According to HSE06 hybrid DFT, Mg2YAsO6 (R3) has a computed direct band gap of 6.029 eV.

According to AM05, HfSn3O8 (C2/m) has a computed direct band gap of 1.793 eV.

At the PBE0-1/3 level, Au2GaAsSe4 (I-4) shows a computed direct band gap of 2.363 eV and a median photon energy hν for optical transitions of 4.300 eV.

According to PBE0@PBE, magnesite (MgCO3) (R-3c) has a computed direct band gap of 8.464 eV.

At the LC-ωPBE level, RbCuC2 (P42/mmc) shows a computed direct band gap of 8.085 eV.

At the DD-RSH-CAM level, CdSnO3 (#148) (using the MgSnO3 cell parameters) shows a computed direct band gap of 4.655 eV. When unstrained CdSnO3 (ilmenite, R-3) is measured, the band gap is 3.07 eV.

At the HSE06 hybrid DFT level, Hf2ZrSiS8 (#111) shows a computed direct band gap of 1.585 eV and a median photon energy hν for optical transitions of 5.563 eV.

At the GW (G0W0 from r2SCAN) level, GaAl7P2As6 (#6) shows a computed direct band gap of 2.218 eV.

At the HSE06+D3 level, C4H12I6O4Ta2 (P-1) shows a computed direct band gap of 2.436 eV.

At the HLE17 level, Cs2HfBr5I (I4mm) (+2% biaxial strain in the (110) plane, other dimensions held) shows a computed direct band gap of 2.982 eV.

According to r2SCAN meta-GGA, SnZnSeTe (#9) (remark: doubtful: it relaxed to a cell whose proportions differ from the given one's by over 8%) has a computed direct band gap of 1.217 eV.

At the HSE06 hybrid DFT level, HfTiSi4C6 (Cm) shows a computed direct band gap of 1.512 eV and a median photon energy hν for optical transitions of 5.604 eV.

According to DFT (PBEsol), PbTiGeO5 (#15) (under an applied pressure of 16 GPa) has a computed direct band gap of 1.498 eV.

At the DD-r2SCANH level, Ba2AlNbO6 (#225) shows a computed direct band gap of 5.280 eV.

At the PBE0 level, GeTeF6 (#148) (under an applied pressure of 5 GPa) shows a computed direct band gap of 4.272 eV.

According to DFT (PBEsol), RbKN6 (#97) has a computed direct band gap of 4.183 eV.